tetragonal Al1 Ca2 Li1 O4 [No. 121] / r2SCAN+D3(BJ)-ATM / calculated minimum direct energy gap 4.335 eV